First-principles data

When Sn$_2$Zr$_3$CGe$_4$ (Imm2, #44) is calculated with PBEsol, the ΔE$_f$ is 0.3 eV atom⁻¹.